Computed values

Task: estimate the HSE06 result for intermetallic MgYAuCu (#216).
Answer: calculated E_gap 0.00 eV

Task: estimate the HSE06 result for the aluminum phosphide Al2P (#12).
Answer: calculated E_gap 0.00 eV

Q: What does HSEsol give for intermetallic Cu4PtAl5 (#123) (same cell size and shape as Ir4PtAl5)?
A: The calculated E_gap is 0.00 eV.

Q: What does PBEsol give for the tantalum ruthenium vanadium nitride Ta3RuV2N6 (#174)?
A: The calculated E_gap is 0.00 eV.